[DFT-r2SCAN] rhombohedral La3RhPt8 intermetallic (space group R-3m): rhodium electric field gradient (V_zz) = -8.17 ×10²¹ V/m², EFG asymmetry parameter η at the Rh site = 0.00
[r2SCAN shifted to the HSE06 gap] RaLa2PtO5 (space group P4/mbm): ordinary refractive index at 589 nm = 2.28, refractive index along the c axis at 589 nm = 2.32
[r2SCAN+U+rVV10] triclinic cesium sodium tungsten bromide (CsNa2WBr8) (space group P-1): total magnetic moment per atom = 0.08 μB/atom
[r2SCAN+rVV10] KTc2Cl11 (space group P-1): Tc–Cl nearest-neighbor distance = 2.22 angstrom, K–Cl nearest-neighbor distance = 3.19 angstrom
[r2SCAN+rVV10] tetragonal ordered TlIn0.5Ga0.5Se2 (space group I-4): Ga–Se nearest-neighbor distance = 2.41 angstrom, In–Se nearest-neighbor distance = 2.59 angstrom, Tl–Se nearest-neighbor distance = 3.17 angstrom
[DFT-r2SCAN] triclinic CdSnGeAsP (space group P1): onset of interband transitions = 0.63 eV, solar absorptance of an opaque sample = 56 %, visible light transmittance of a 10 nm film = 26 %, hyperbolic window width = 0.00 eV, mean imaginary part of the interband dielectric function from 800 to 2500 nm = 4.9
[DFT-r2SCAN] orthorhombic Pd3CuGa2 intermetallic (space group Ibam): R(450 nm) = 53 %, R(550 nm) = 57 %, R(633 nm) = 62 %, R(650 nm) = 61 %
[r2SCAN+rVV10] monoclinic AlPS4 (space group P21/c): electron band mass = 0.96 m₀
[r2SCAN+U] orthorhombic magnesium chromium oxide (Mg3Cr2O8) (space group C2221): pressure coefficient of the band gap dE_g/dP = -1.4 meV/GPa, calculated volume deformation potential of the band gap a_V = 0.17 eV, calculated direct-gap volume deformation potential a_V = 0.03 eV, slope of ln(magnetic moment) vs. ln(volume) = 0.39, bulk modulus B = 120 GPa
[r2SCAN with spin–orbit coupling] triclinic MgGa2TeSe3 (space group P1): energy separation between the VBM and the split-off band = 0.51 eV, spin-orbit-induced spin splitting in the valence band = 10 meV, valence-band spin-splitting coefficient α = 0.19 eV Å, spin splitting of the conduction band = 0.00 meV, conduction-band spin-splitting coefficient α = 0.19 eV Å
[r2SCAN+U] triclinic CoFe3V2(PO4)6 (space group P1): stiffness coefficient c11 = 199 GPa, stiffness coefficient c12 = 144 GPa, stiffness coefficient c13 = 119 GPa, stiffness coefficient c22 = 213 GPa, stiffness coefficient c23 = 126 GPa, stiffness coefficient c33 = 237 GPa
[DFT-r2SCAN] Co3Be2Ge (space group P-3m1): interband part of Im ε(ω) at a photon energy of 0.5 eV = 20, interband part of Im ε(ω) at a photon energy of 0.75 eV = 17, interband part of Im ε(ω) at a photon energy of 1 eV = 19, interband part of Im ε(ω) at a photon energy of 1.25 eV = 20, interband part of Im ε(ω) at a photon energy of 1.5 eV = 21, interband part of Im ε(ω) at a photon energy of 2 eV = 20